First-principles data

Within v2-sregTM, TiAg2Al [P4/mmm] is found to have a near-Fermi-level density of states (DOS, window half-width ≈ 0.2 eV) of 0.546 states/eV per atom, an average Fermi velocity of 5.542 10⁵ m/s and a highest spin moment of any atom of 0.756 μB.
Within DFT (PBEsol), Co4Cu3 [I4/mmm] is found to have a total magnetic moment per atom of 0.84 Bohr magnetons per atom.